First-principles data

With harmonic transition-state theory on optB88-vdW//rev-vdW-DF2, we obtain for the reaction Al(CH3)3* → Al(CH3)2* + CH3* on Al-terminated Al3Ti(110) precovered with 3.6 N(CH3)2 per nm² (1.4 nm² cell) (remark: the same calculation in rev-vdW-DF2 missed its lab check on clean surfaces' barriers; the layer rearranges into a higher form than its reference, and a lower one may exist; the barrier may be far too high, as the top wasn't joined to the reactant; no saddle, as the path falls straight to the products; further bonds break past the saddle) a log10 of the reaction probability per collision from the gas (300 °C, if the layer doesn't block it) of -10.0.